Calculated properties

* an O vacancy near the interface of GeO2 on Ge(001), 5.1 Å into the amorphous GeO2 from interface 2, total charge 0, reaction: Ge-Ge + a free H atom → Ge• + H-Ge, or a bridge of H: LC-ωPBE (remark: one path at one site in one model; the start is hardly a minimum; not checked against measurements) initial-state energy vs. neutral site plus a gas-phase H atom 0.02 eV
* vacant O site near the interface of SiO2 on 4H-SiC (0001) and (000-1), 5.2 Å into the amorphous SiO2 from interface 1, the Si face, (0001), of 4H-SiC against SiO2, total charge 0, reaction: Si-Si + a free H atom → Si• + H-Si, or a bridge of H: r²SCAN (remark: one path at one site in one model; the start is hardly a minimum; not checked against measurements) initial-state energy vs. neutral site plus a gas-phase H atom -0.06 eV
* near-interface regular Si–O bond, a-Al2O3 on a-SiO2, 0.4 Å into the amorphous Al2O3 from interface 1, total charge 0, reaction: among the atoms of Si-O + a free H atom, a step that breaks Al-O, Al-O and Al-O and forms Al-O and O-H: LC-ωPBE (remark: one path at one site in one model; not checked against measurements) initial-state energy vs. neutral site plus a gas-phase H atom 0.04 eV, product-state energy relative to the neutral site and a H atom in vacuum 1.19 eV